First-principles data

[r2SCAN] Cu4Tb3Si4 (space group No. 71): electron phonon coupling lambda = 0.17, three lowest branches share of lambda = 15 %, superconducting temperature without 4f moments = 0.00 K, superconducting temperature anisotropic without 4f moments = 0.00 K, Sommerfeld coefficient with phonon enhancement = 6.0 mJ/(K² mol of formula units), states of both spins at Fermi level = 0.20 per eV per atom